Calculated properties

- Li2HgGeO4 (space group I-42m): ensemble Monte Carlo (on r2SCAN's valleys corrected by HSE06) 600 K electron v_avg from x = 0 to 50 nm under an applied field of 100 kV/cm 0.40 10⁷ cm/s, electron drift velocity vd (E = 100 kV/cm, T = 600 K) 0.41 10⁷ cm/s
- In3AlP4 (space group P-43m): ensemble Monte Carlo (on r2SCAN's valleys corrected by HSE06) 600 K electron v_avg from x = 0 to 50 nm under an applied field of 100 kV/cm 1.82 10⁷ cm/s, electron drift velocity vd (E = 100 kV/cm, T = 600 K) 0.63 10⁷ cm/s